Simulation summary

Zr₃Ni₄Sb₂As₂ (space group I4̄2m, tetragonal)
functional: r2SCAN meta-GGA
electron effective mass: 0.55 m_0

RbAgAu₂S₂ (space group C2/m, monoclinic)
functional: r2SCAN+rVV10
electron effective mass: 0.40 m_0

ReNClF5 (space group P21/m)
functional: r2SCAN+rVV10
electron effective mass: 42.00 m_0

Ba5Pt2O9 (space group P321)
functional: r2SCAN meta-GGA
electron effective mass: 6.10 m_0